Simulation summary

Q: What does DFT-PBEsol give for Sn2FeMn5 in Amm2 (at a pressure of 5 GPa)?
A: The density of states within about 0.2 eV of the Fermi level is 0.775 states/eV per atom, the spin polarisation near the Fermi level is 24.30 % and the largest spin moment on one atom is 1.573 μB.

Q: What does r²SCAN+D3(BJ) give for InB2N2P in P3m1?
A: The lattice constant a is 2.658 Å, the lattice constant c is 9.937 Å, the density is 5.338 g/cm³ and the mean distance to the nearest neighbour is 1.787 Å.

Q: What does DFT-PBEsol give for NbTaO5 in Cm?
A: The volume is 13.8 Å³/atom.

Experiment gives unstrained SiC (hexagonal, P63mc) a density of 3.16 g/cm³.
Q: What does DFT-PBEsol give for SiC in P3m1 (+2% uniaxial strain along [0001])?
A: The lattice constant a is 3.075 Å, the lattice constant c is 12.85 Å, the density is 3.163 g/cm³, the mean distance to the nearest neighbour is 1.891 Å, the shortest distance from C to its first shell of neighbours is 1.890 Å and the longest distance from C to its first shell of neighbours is 1.923 Å.

Task: estimate the DFT-r2SCAN result for TiSnSr2O6 in P4/mmm (P4mm starting geometry).
Answer: computed band gap 2.33 eV

In experiments on unstrained GaInO3 (β-Ga2O3 type, C2/m), the band gap is 3.3 eV (approximate).
Q: What does PBE0@PBE give for GaInO3 in Cm (-1.5% uniaxial strain parallel to [010])?
A: The computed band gap is 3.72 eV.

Q: What does DFT (LDA) give for ScGaN2 in Cm (-0.75% biaxial strain in the (001) plane)?
A: The longest distance from Sc to its first shell of neighbours is 2.128 Å and the strain normal to the (001) plane is 0.537 %.

Task: estimate the DFT-HSE06 result for VTiNb2S8 in Cm (biaxially strained by +2% in the (001) plane).
Answer: largest spin moment on one atom 1.582 μB